Calculated properties

formula	symmetry	case	theory	calculated band gap [eV]
Ge2H12B2N2	P2_1/c, no. 14	P = 3 GPa	evGW0@PBEsol	5.58
NiCr8	I4/mmm, no. 139	-	DFT-HSE06	0.00
NbLu2LiO6	P2_1/c, no. 14	-1.6% equibiaxial strain in (010)	DFT-r2SCAN	4.00
In2BiS	R-3m	-	DFT-r2SCAN	0.00